First-principles data

When Sr2Cu3InO7 [Pmmm] (-1% uniaxial strain along [001]) is calculated with DFT-PBEsol, the density of states within about 0.4 eV of the Fermi level is 0.296 states/eV per atom.